Calculations on Pt6Sr2SbAs [Pmmn] with r²SCAN yield an As 4s PDOS per atom integrated over occupied states of 1.6, a mean energy of the filled arsenic 4s states measured from the Fermi level of -12.26 eV, an As 4p PDOS per atom integrated over occupied states of 3.6 and a mean energy of the filled arsenic 4p states measured from the Fermi level of -4.67 eV.

Calculations on Ni2W [Immm] with r²SCAN yield a W 5d PDOS per atom integrated over occupied states of 5.1, a mean energy of the filled tungsten 5d states measured from the Fermi level of -3.43 eV, a Ni 3d PDOS per atom integrated over occupied states of 8.8 and a mean energy of the filled nickel 3d states measured from the Fermi level of -2.40 eV.

Calculations on Al3ZnAg2 [P6_3/mmc] with r²SCAN yield an Ag 4d PDOS per atom integrated over occupied states of 9.8, a mean energy of the filled silver 4d states measured from the Fermi level of -5.79 eV, a Zn 3d PDOS per atom integrated over occupied states of 9.9, a mean energy of the filled zinc 3d states measured from the Fermi level of -7.98 eV, an Al 3p PDOS per atom integrated over occupied states of 2.5 and a mean energy of the filled aluminum 3p states measured from the Fermi level of -4.20 eV.

With r2SCAN+rVV10, we obtain for Ga2Tl3NaI6 [C2/m] a Tl 6s PDOS per atom integrated over occupied states of 2.0, a barycentre of the filled part of the Tl 6s band referenced to the valence band edge Ev of -4.52 eV, a Tl 6p PDOS per atom integrated over occupied states of 1.0, a Ga 4s PDOS per atom integrated over occupied states of 2.0, a barycentre of the filled part of the Ga 4s band referenced to the valence band edge Ev of -3.52 eV and a Ga 4p PDOS per atom integrated over occupied states of 1.1.